First-principles data

compound  symmetry  method  remark  elastic constant C11 [GPa]  elastic constant C12 [GPa]  elastic constant C13 [GPa]  elastic constant C33 [GPa]  elastic constant C44 [GPa]
Pd5In  No. 123  PET-OMAD-S (machine-learned potential)  doubtful: the cell is unstable against strain in DFT  151.8  194.8  153.0  227.9  75.59